Computed values

isolated slab with 2 metal-atom layers built from bulk ferroelectric Pca21 ZrO$_2$ in the (001) orientation, polar axis c, with 2 H2O taken up on each face per 27 Å² cell, faces named by its polarization as cut by one-shot HSE06 on r2SCAN+rVV10 orbitals and geometries (remark: not checked against measurements; the film left that phase as it relaxed, and what it became depends on the search) → excess energy per surface area (mean of both faces, relative to the crystal and free H2O at 0 K) -0.118 J/m², energy relative to the bulk monoclinic (P21/c) phase and free H2O at 0 K -35.6 meV per cation
isolated slab with 8 metal-atom layers built from bulk ferroelectric Pca21 HfO$_2$ in the (011) orientation, polar axis c, with 2 × (F⁻ added on the positive face and O replaced by F on the negative face) per 37 Å² cell by r2SCAN+rVV10 (remark: not checked against measurements; includes the effect of the field from its faces' net charge; it may have no barrier to the lower form; only metastable) → excess energy per surface area (mean of both faces, relative to the crystal and free HF and H2O at 0 K) 0.958 J/m², energy relative to the bulk monoclinic (P21/c) phase and free HF and H2O at 0 K 322.2 meV per cation, energy above the lowest structure found for this film 33 meV per cation
isolated slab with 4 metal-atom layers built from bulk ferroelectric Pca21 Hf$_{0.5}$Zr$_{0.5}$O$_2$ in the (001) orientation, polar axis c, Hf and Zr in alternate planes, with 2 H2O taken up on each face per 26 Å² cell, faces named by its polarization as cut by one-shot HSE06 on r2SCAN+rVV10 orbitals and geometries (remark: not checked against measurements; the film left that phase as it relaxed, and what it became depends on the search) → excess energy per surface area (mean of both faces, relative to the crystal and free H2O at 0 K) -0.121 J/m², energy relative to the bulk monoclinic (P21/c) phase and free H2O at 0 K 17.0 meV per cation